1. SiGe3N4O2 (P1): GGA-PBE average distance from Si to its 4 nearest neighbors 1.725 Å
2. ordered SiS$_{0.25}$Se$_{1.75}$ (C2): r2SCAN meta-GGA average distance from Si to its 4 nearest neighbors 2.271 Å
3. ordered GeSn$_{1.5}$Si$_{0.5}$N$_4$ (C2): GGA-PBEsol average distance from Si to its 4 nearest neighbors 1.785 Å, average distance from Sn to its 4 nearest neighbors 2.034 Å
4. ordered Ge$_{1.5}$Si$_{1.5}$N$_4$ (C2): GGA-PBEsol average distance from Si to its 4 nearest neighbors 1.750 Å
5. ordered Ge$_{0.5}$Sn$_{1.5}$SiN$_4$ (Pm): GGA-PBEsol average distance from Si to its 4 nearest neighbors 1.770 Å, average distance from Sn to its 4 nearest neighbors 2.014 Å
6. ordered MgSi$_{0.5}$Ge$_{0.5}$O$_3$ (Cm): GGA-PBEsol average distance from Si to its 4 nearest neighbors 1.677 Å
7. Sc$_2$TiSiO$_7$ (Cm): DFT-LDA average distance from Si to its 4 nearest neighbors 1.641 Å, average distance from Ti to its 4 nearest neighbors 1.812 Å
8. ordered MgSi$_{0.75}$Ge$_{0.25}$N$_2$ (P1): GGA-PBE average distance from Si to its 4 nearest neighbors 1.771 Å
9. Sn$_3$SiGe$_2$ (Imm2): GGA-PBEsol average distance from Si to its 4 nearest neighbors 2.548 Å
10. Ge$_2$HfSi$_3$N$_8$ (Pm): GGA-PBEsol average distance from Si to its 4 nearest neighbors 1.768 Å, average distance from Hf to its 4 nearest neighbors 1.976 Å
11. Si$_2$GeN$_4$ (P2$_1$/m): GGA-PBE average distance from Si to its 4 nearest neighbors 1.752 Å, average distance from Ge to its 4 nearest neighbors 1.846 Å
12. Ge$_2$SiN$_4$ (Cc): GGA-PBE average distance from Si to its 4 nearest neighbors 1.769 Å
13. GeHfSiN$_4$ (P2$_1$/m): GGA-PBEsol average distance from Si to its 4 nearest neighbors 1.765 Å, average distance from Hf to its 4 nearest neighbors 2.038 Å
14. Sn2GeSiC2N8 (Pm): GGA-PBE average distance from Si to its 4 nearest neighbors 1.759 Å, average distance from C to its 4 nearest neighbors 1.588 Å
15. SnHfSiO$_6$ (P2): GGA-PBEsol average distance from Si to its 4 nearest neighbors 1.628 Å, average distance from Hf to its 4 nearest neighbors 1.926 Å
16. SiC$_3$ (C2): r2SCAN meta-GGA average distance from Si to its 4 nearest neighbors 1.885 Å, average distance from C to its 4 nearest neighbors 1.736 Å
17. TiSiN$_2$O (Cc): GGA-PBEsol average distance from Si to its 4 nearest neighbors 1.710 Å
18. Si$_2$GeO$_6$ (C2): GGA-PBEsol average distance from Si to its 4 nearest neighbors 1.628 Å, average distance from Ge to its 4 nearest neighbors 1.741 Å
19. ordered MgSi$_{0.25}$Ge$_{0.75}$N$_2$ (P1): GGA-PBEsol average distance from Si to its 4 nearest neighbors 1.762 Å
20. ordered Sn$_{0.375}$Si$_{0.125}$Ge$_{0.5}$ (Fmm2): r2SCAN meta-GGA average distance from Si to its 4 nearest neighbors 2.509 Å
21. Mg2GeSiN4 (Pc): GGA-PBE average distance from Si to its 4 nearest neighbors 1.765 Å
22. Sn$_3$SiGe$_2$O$_{12}$ (P2): GGA-PBE average distance from Si to its 4 nearest neighbors 1.646 Å, average distance from Ge to its 4 nearest neighbors 1.769 Å
23. SnSi$_2$O$_6$ (C2): GGA-PBEsol average distance from Si to its 4 nearest neighbors 1.632 Å, average distance from Sn to its 4 nearest neighbors 1.938 Å
24. SiGe$_5$ (P2$_1$): GGA-PBEsol average distance from Si to its 4 nearest neighbors 2.434 Å
25. ordered Ge$_{1.5}$SnSi$_{0.5}$N$_4$ (Pm): GGA-PBE average distance from Si to its 4 nearest neighbors 1.786 Å, average distance from Sn to its 4 nearest neighbors 2.036 Å
26. GeSnSiN$_4$ (Cm): GGA-PBE average distance from Si to its 4 nearest neighbors 1.926 Å, average distance from Sn to its 4 nearest neighbors 2.085 Å
27. Ge6Si3C (Cm): DFT-LDA average distance from Si to its 4 nearest neighbors 2.354 Å, average distance from C to its 4 nearest neighbors 2.078 Å
28. GeSnSi4N8 (Pm): GGA-PBEsol average distance from Si to its 4 nearest neighbors 1.756 Å, average distance from Sn to its 4 nearest neighbors 1.982 Å
29. ordered Si$_{0.75}$Ge$_{0.25}$O$_2$ (C2): GGA-PBE average distance from Si to its 4 nearest neighbors 1.629 Å, average distance from Ge to its 4 nearest neighbors 1.756 Å
30. La2Pt3AuSn2Si2 (C2): GGA-PBEsol average distance from Si to its 4 nearest neighbors 2.590 Å, average distance from Sn to its 4 nearest neighbors 2.594 Å